{"formula": "A-type La₂O₃", "case": "Zr on the La site complexed with an O interstitial, charge state +2, total spin 1/2, approximate point group C1", "xc": "PBEsol on HSE06 geometries", "spin population summed over all La atoms [electrons]": 0.00, "spin population summed over all O atoms [electrons]": 1.01, "spin population summed over all Zr atoms [electrons]": -0.01}
{"formula": "zircon-type ZrSiO₄", "case": "La on the Zr site complexed with La on the Zr site, charge state +2, total spin 2, approximate point group C2", "xc": "r2SCAN on HSE06 geometries", "remark": "the defect's images may have set the spin's place", "spin population summed over all La atoms [electrons]": 0.03, "spin population summed over all O atoms [electrons]": 4.12, "spin population summed over all Si atoms [electrons]": -0.06, "spin population summed over all Zr atoms [electrons]": -0.08}